Computed values

Fe4O5 [Cmcm], (130) surface by r2SCAN+U => anion-site hydrogen adsorption energy ΔE_ads -0.85 eV
rhombohedral V2Mo2O11(0001) surface [R-3m, rhombohedral] by r2SCAN+U => anion-site hydrogen adsorption energy ΔE_ads -1.04 eV
perovskite TmCrO3(121) surface by r2SCAN+U => anion-site hydrogen adsorption energy ΔE_ads -0.82 eV
Na6MgO4 [P63mc], (10-10) surface by r²SCAN => anion-site hydrogen adsorption energy ΔE_ads -0.14 eV
monoclinic GaV3O9(100) surface [C2/c, monoclinic], on: anion by r2SCAN+U => anion-site hydrogen adsorption energy ΔE_ads -0.81 eV
Mg4V2O9 [P-3c1], (0001) surface, on: anion by r2SCAN+U => anion-site hydrogen adsorption energy ΔE_ads -0.81 eV
monoclinic La2NiTiO6(010) surface [P21/c, monoclinic] by r2SCAN+U => anion-site hydrogen adsorption energy ΔE_ads -0.15 eV
double perovskite Sr2FeWO6(010) surface by r2SCAN+U => anion-site hydrogen adsorption energy ΔE_ads 0.11 eV
triclinic ZnMoO4(01-1) surface [P-1, triclinic] by r2SCAN+U => anion-site hydrogen adsorption energy ΔE_ads -0.08 eV
tetragonal K2V3O8(100) surface [P4bm, tetragonal] by r2SCAN+U => anion-site hydrogen adsorption energy ΔE_ads -0.44 eV
tetragonal BaMn2V2O8(101) surface [I41/acd, tetragonal] by r2SCAN+U => anion-site hydrogen adsorption energy ΔE_ads -0.08 eV
rhombohedral Y3VO6(21-31) surface [R-3, rhombohedral] by r2SCAN+U => anion-site hydrogen adsorption energy ΔE_ads -0.62 eV
cubic Ba2NiWO6(110) surface [Fm-3m, cubic], on: anion by r2SCAN+U => anion-site hydrogen adsorption energy ΔE_ads -0.43 eV
rhombohedral FeCrO3(0001) surface [R-3, rhombohedral] by r2SCAN+U => anion-site hydrogen adsorption energy ΔE_ads -0.70 eV
orthorhombic Mg3V2O8(010) surface [Cmce, orthorhombic], on: anion by r²SCAN => anion-site hydrogen adsorption energy ΔE_ads -0.37 eV
orthorhombic CaCo2O4(201) surface [Pmmn, orthorhombic] by r2SCAN+U => anion-site hydrogen adsorption energy ΔE_ads -1.67 eV
triclinic Fe11O12(20-1) surface [P-1, triclinic] by r2SCAN+U => anion-site hydrogen adsorption energy ΔE_ads -0.68 eV
DyVO3 [Pnma], (100) surface by r2SCAN+U => anion-site hydrogen adsorption energy ΔE_ads 0.04 eV
wolframite-type InNbO4(010) surface by r²SCAN => anion-site hydrogen adsorption energy ΔE_ads 0.46 eV
MnRh2O4 [Fd-3m], (100) surface, on: anion by r2SCAN+U => anion-site hydrogen adsorption energy ΔE_ads -0.65 eV
trigonal Mn4Ta2O9(0001) surface [P-3c1, trigonal] by r2SCAN+U => anion-site hydrogen adsorption energy ΔE_ads 1.20 eV
monoclinic Li3CrV2O6(-111) surface [C2/m, monoclinic], on: anion by r2SCAN+U+rVV10 => anion-site hydrogen adsorption energy ΔE_ads 0.34 eV
tetragonal GdVO4(100) surface [I41/amd, tetragonal] by r2SCAN+U => anion-site hydrogen adsorption energy ΔE_ads -0.01 eV
tetragonal NbBO4(101) surface [I41/amd, tetragonal] by r²SCAN => anion-site hydrogen adsorption energy ΔE_ads 0.27 eV
monoclinic NaV3O8(10-1) surface [P21/m, monoclinic] by r2SCAN+U => anion-site hydrogen adsorption energy ΔE_ads -0.81 eV
rhombohedral La6WO12(0001) surface [R-3, rhombohedral] by r²SCAN => anion-site hydrogen adsorption energy ΔE_ads 0.49 eV
zircon-type ScAsO4(100) surface by r²SCAN => anion-site hydrogen adsorption energy ΔE_ads 0.44 eV
monoclinic Gd2W4O15(010) surface [P21/c, monoclinic] by r²SCAN => anion-site hydrogen adsorption energy ΔE_ads 0.28 eV
Fe2TiO5 [Cmcm], (011) surface, on: anion, u: Fe 0 by r2SCAN+U with 0 eV on Fe => anion-site hydrogen adsorption energy ΔE_ads -0.58 eV
monoclinic Fe2V4O13(110) surface [P21/c, monoclinic], on: anion, u: Fe 0 by r2SCAN+U with 0 eV on Fe => anion-site hydrogen adsorption energy ΔE_ads -1.01 eV